At the ωB97M-V//ωB97X-D3(BJ) level, the gas-phase reaction HfCpCl3 + Si(CH3)(OSiH3)3 → Hf(CH3)Cl3 + Si(OSiH3)3(cyclo[CHCHCHCHCH]) (second reactant: a molecular model of a methyl; surface modeled: a low-k organosilicate) (remark: another of the model's groups binds in the highest saddle, which may lie too low) shows a Eckart tunneling factor at the highest transition state (100 °C) of 1, a Eckart tunneling factor at the highest transition state (200 °C) of 1, a Eckart tunneling factor at the highest transition state (300 °C) of 1 and a Eckart tunneling factor at the highest transition state (400 °C) of 1.

At the transition-state theory on ωB97M-V//r²SCAN+rVV10 level, the reaction [C2H3O2]* + Hf(NMe2)4 → NMe2* + [C2H3O2]Hf(NMe2)3 (Hf(NMe2)4 = tetrakis(dimethylamido)hafnium) at a full inhibitor layer of acetic acid (bound by AcOH + OH* → C2H3O2* + H2O; 3.4 per nm²), less one molecule per cell, on amorphous SiO2 with 4.1×10¹⁴ OH/cm² (A = 1.45 nm², P = 10 Pa) (remark: not checked against measurements; an unconfirmed saddle; one patch of a glass that a learned potential made; the slab has a lower form; with estimated vibrations) shows a log10 of the net rate per site in s⁻¹, ignoring competing reactions (150 °C) of 3.0, a log10 of the net rate per site in s⁻¹, ignoring competing reactions (250 °C) of 1.4 and a log10 of the net rate per site in s⁻¹, ignoring competing reactions (350 °C) of 0.4.

According to r²SCAN+rVV10, MoO2Cl2/chlorinated m-HfO2(-111) with 2.3 terminal + 6.9 bridging Cl nm⁻² (undissociated, 0.76 molecules/nm²) has a shortest nonbonded distance from adsorbate Mo to surface Cl of 3.36 Å, a largest change in Mo-O bond length on adsorption of 0.009 Å and a largest change in Mo-Cl bond length on adsorption of 0.005 Å.

According to DFT-HSE06, a N substitutional (N_C) in cubic diamond (C) (neutral charge state with 1 unpaired electron) (remark: from a small supercell, whose images affect the defect strongly) has a distance from N to C (the 3 nearest C) of 1.46 Å, a stretching force constant between N and C (the 3 nearest C) of 17.1 eV/Å², a distance from N to C (the 4th nearest C) of 2.01 Å and a stretching force constant between N and C (the 4th nearest C) of 8.4 eV/Å².

At the PBEsol on r²SCAN geometries level, the mean line of the regular O atoms 3 to 5.5 Å from the metal in the orthorhombic Hf0.5Zr0.5O2 in a stack of W(001)/orthorhombic Hf0.5Zr0.5O2/W(001) stack (remark: one small model of the interface) shows a standard deviation over atoms of the initial-state O 1s shift of 0.35 eV.

At the transition-state theory on optB88-vdW//r²SCAN+rVV10 (no better than guessing on published processes) level, the initial uptake of MoO2Br2 after the inhibitor acetylacetone (enol) (100 Pa; a full layer wherever it stays) on bare Mo(110) versus amorphous SiO2 with 4.1 OH per nm² (precursor at 10 Pa) (remark: r2SCAN+rVV10 missed its lab check on sticking probabilities; first steps on ideal surfaces, not a film's selectivity; one patch of a glass that a learned potential made; the limits are for a further step that takes 1 s or no time; the slab has a lower form; this approach missed its lab check on selectivity; uptake on Mo(110) is rough) shows a lower limit of log10 of the uptake rate on Mo(110) over that on SiO2 (250 °C) of -7.8, a lower limit of log10 of the uptake rate on Mo(110) over that on SiO2 (400 °C) of -9.0, a lower limit of log10 of the uptake rate on Mo(110) over that on SiO2 (550 °C) of -9.8, a upper limit of log10 of the uptake rate on Mo(110) over that on SiO2 (250 °C) of 0.4, a upper limit of log10 of the uptake rate on Mo(110) over that on SiO2 (400 °C) of 0.3 and a upper limit of log10 of the uptake rate on Mo(110) over that on SiO2 (550 °C) of 0.3.

At the DFT-r2SCAN level, silicon-doped HfO2 in the polar Pca2_1 phase, Si on 6.25% of cation sites (stress-free cell, one SQS of composition Hf30Si2O64, uniform +P to -P reversal, polar ↔ spacer layers) (remark: the same calculation in r2SCAN+rVV10 missed its lab check; real films switch at far lower fields) shows an intrinsic coercive field from the path's steepest slope (forward) of 10.5 MV/cm and an intrinsic coercive field from the path's steepest slope (backward) of 10.5 MV/cm.

According to LAK on r²SCAN geometries, an O atom (bonded to 1 In, 1 Ga and 2 Zn; 3.64 Å from the defect) at an O vacancy holding two H (charge +2; as one H on metal and a hydroxyl; the missing O was bonded to 4 In; nearest metals In at 2.0 Å, In at 2.2 Å, In at 2.3 Å, In at 2.5 Å and Ga at 3.5 Å) in amorphous In-Ga-Zn-O (In:Ga:Zn = 3:1:2) (remark: such values missed their lab check; a learned potential made the glass; includes a lasting rearrangement of the glass) has a quadrupole coupling C_Q of ¹⁷O of -2.00 MHz.

At the ωB97M-V//ωB97X-D3(BJ) level, gas-phase fragmentation of the CCl2BrI⁻ anion to CCl2Br⁻ and atomic iodine (remark: not checked against measurements) shows a dissociation energy at 0 K of 1.22 eV.

According to RPBE, a fully strained (unrelaxed in-plane) epitaxial Zn layer on Ag(111) (remark: the same calculation in r2SCAN+rVV10 missed its lab check on wetting) has an energy per atom to add monolayer 1 from the unstrained bulk metal (negative if it wets) of 0.03 eV, an energy per atom to add monolayer 2 from the unstrained bulk metal of -0.01 eV, an energy per atom to add monolayer 3 from the unstrained bulk metal of 0.00 eV, a change in surface energy from the first monolayer, against the bulk metal of 0.06 J/m², a binding energy per atom of the first monolayer against free atoms (positive if bound) of 0.71 eV and an energy per atom to bury the first monolayer under the substrate's top layer of -0.09 eV.

At the optB86b-vdW level, multilayer WSe2 (N = 4 layers) in AbA/BcB/CaC/AbA registry (stacking sequence read from the bottom up, capital letters denote anions) (remark: not checked against measurements) shows a valence band maximum relative to the vacuum above of -5.132 eV and a conduction band minimum relative to the vacuum above of -4.022 eV.

At the DFT-PBEsol level, the C interstitial (C_i) in diamond cubic Si (in the lowest-energy configuration along its migration path) (remark: the same calculation in r2SCAN missed its lab check) shows a relaxation volume (charge 0) of 6.9 Å³.

At the PBEsol on rescaled r²SCAN geometries level, a suspended 0.86 nm diameter [111]-oriented nanowire of Mo (Im-3m) (10 atoms per unit cell, T = 300 K, transport along the wire axis) (remark: not checked against measurements; functionals differ widely on its moments; the k-mesh may miscount a channel) shows a ballistic conductance of 11.2 G₀, a ballistic conductance per cross-sectional area of 1.54 ×10¹⁵ S/m², a ratio to the bulk's ballistic conductance per area of 1.19 and a ratio to the bulk's conductivity (at the same constant relaxation time) of 0.680.

According to DFT-r2SCAN, a substitutional Ag impurity at the Ga site (Ag_Ga) in β-Ga2O3 (C2/m) (lowest-energy structure taken separately for each charge) (remark: the supercell may bias an open shell's anisotropy; not checked against measurements) has a slope of the formation energy with tensile biaxial strain in the (001) plane (charge -1, Fermi level at the valence band top) of -183 meV/% and a slope of the formation energy with tensile strain under uniaxial stress along [100] (charge -1, Fermi level at the valence band top) of -18 meV/%.

At the DFT-r2SCAN level, an In atom (bonded to 5 O; 3.77 Å from the defect) at interstitial H (charge +1; as a hydroxyl; nearest metals In at 2.5 Å, Ga at 2.6 Å, Ga at 2.7 Å, Zn at 2.7 Å and In at 3.0 Å) in a-InGaZnO4 (remark: not checked against measurements; a learned potential made the glass; without the cell's charged background, about 0.2 eV higher per unit of positive charge; with the core hole its sign may differ) shows an initial-state In 1s binding-energy shift (relative to its element's mean in the defect-free film) of 0.15 eV and an initial-state In 1s binding-energy shift (relative to the same atom without the defect) of 0.21 eV.

At the r²SCAN on HSE06 geometries level, a substitutional Ge impurity at the N site (Ge_N) in wurtzite AlN (charge +1, spin 1, about Cs symmetry, nucleus: Al with 4 N at 1.86 to 1.93 Å, 4.71 Å from the atom with the most spin, mean of 2 alike) (remark: the sign means little, as η is near 1) shows a quadrupole coupling eQVzz/h of ²⁷Al of -5.63 MHz.